DFT results

[r2SCAN+rVV10] calcium wolframate [I41/a, tetragonal], under 6 GPa pressure (remark: doubtful): hole effective mass (harmonic mean over directions) = 2.008 m_e
[WC] Fe7CoPdNi5 [P4mm]: DOS near EF (about ±0.4 eV) = 0.930 states/eV per atom, spin polarisation of the electronic states near the Fermi level = -26.81 %, maximum site-projected spin moment = 2.670 μB
[GFN1-xTB (tight binding)] AlGa2P2As [P3m1, trigonal] (remark: without LO-TO splitting): highest Γ-point phonon frequency = 374 cm⁻¹
[SevenNet-l3i5 (machine-learned potential)] Hf2InY2N5 [R-3m, rhombohedral]: single-crystal elastic constant C11 = 261.6 GPa, single-crystal elastic constant C12 = 112.5 GPa, single-crystal elastic constant C13 = 40.37 GPa, single-crystal elastic constant C33 = 167.2 GPa, single-crystal elastic constant C44 = -30.55 GPa